a NaSmCoWO6(001) slab (space group P21) was studied in r2SCAN+rVV10 (remark: 4f levels left out), where its semilocal electron affinity equals 2.56 eV and its semilocal ionisation energy equals 3.83 eV. Within DFT (r2SCAN), La7Ag8ZrO16 (space group Cm) is found to have a formation energy of -2.34 eV/atom. a KYSiS4(001) slab (space group P21) was studied in DFT (r2SCAN), where its surface energy equals 0.18 J/m2. Within DFT (r2SCAN), Cs2Sn2O3 (space group I213) is found to have a formation energy of -1.57 eV/atom.